Crystal & Symmetry & Functional & Remark & Result \\
\hline
monoclinic V2O3 & - & Boltzmann equation in the hybrid HSE06 & without scattering by spins & ratio of the lattice thermal conductivity in HSE06 at 300 K in the best direction to that in the worst 1.12; lattice thermal conductivity in HSE06 at 300 K in the worst direction 20.89 W/(m K); mean lattice thermal conductivity at 300 K by the Boltzmann equation in HSE06 22.04 W/(m K) \\
GdTa3O9 & P21/m, no. 11 & Boltzmann equation in the hybrid HSE06 & without scattering by spins & ratio of the lattice thermal conductivity in HSE06 at 300 K in the best direction to that in the worst 2; lattice thermal conductivity in HSE06 at 300 K in the worst direction 3.37 W/(m K); mean lattice thermal conductivity at 300 K by the Boltzmann equation in HSE06 4.66 W/(m K) \\
Sr2GaN & Pnma, no. 62 & Boltzmann equation in the hybrid HSE06 & without scattering by electrons; metallic, and in good metals electrons carry most of the heat; the lattice part leaves out scattering by electrons, so may be too high & ratio of the lattice thermal conductivity in HSE06 at 300 K in the best direction to that in the worst 1.37; lattice thermal conductivity in HSE06 at 300 K in the worst direction 1.47 W/(m K); mean lattice thermal conductivity at 300 K by the Boltzmann equation in HSE06 1.65 W/(m K) \\
Cu2ZnB2O6 & P21/c, no. 14 & Boltzmann equation in the hybrid HSE06 & without scattering by spins & ratio of the lattice thermal conductivity in HSE06 at 300 K in the best direction to that in the worst 2.94; lattice thermal conductivity in HSE06 at 300 K in the worst direction 1.28 W/(m K) \\
CuCdF4 & I4/mcm, no. 140 & Boltzmann equation in the hybrid HSE06 & without scattering by spins & ratio of the lattice thermal conductivity in HSE06 at 300 K in the best direction to that in the worst 1.12; lattice thermal conductivity in HSE06 at 300 K in the worst direction 2.56 W/(m K); mean lattice thermal conductivity at 300 K by the Boltzmann equation in HSE06 2.67 W/(m K) \\